First-principles data

Q: What does HISS give for interstitial O in HfO2 (space group Pca21) (net spin 0 μB at charge +2 and 1 μB at charge +1, in a metastable form at charge +2) (remark: a lower electronic state was found; one charge is never the lowest (negative U); such values missed their lab check)?
A: The relaxation energy in charge state +2, from the equilibrium geometry of charge state +1 is 2.18 eV and the relaxation energy in charge state +1, from the equilibrium geometry of charge state +2 is 4.97 eV.

Task: estimate the r²SCAN result for the Mg-Si pair (Mg_Si–Si_N) in beta-silicon nitride (N site surrounded by 3 Si atoms averaging 1.73 Å away, m_tot(q = 0) = 1 μB, m_tot(q = -1) = 0 μB, q = 0 not in its ground-state configuration) (remark: it has rearranged away from the named sites; such values missed their lab check).
Answer: relaxation energy in charge state 0, from the equilibrium geometry of charge state -1 1.03 eV, Huang–Rhys S of the final charge state 0 after a vertical transition at the geometry of charge state -1 29, 1D effective phonon energy ħΩ, charge 0, 0/-1 CCD 30 meV, relaxation energy in charge state -1, from the equilibrium geometry of charge state 0 0.98 eV, Huang–Rhys S of the final charge state -1 after a vertical transition at the geometry of charge state 0 26 and 1D effective phonon energy ħΩ, charge -1, 0/-1 CCD 31 meV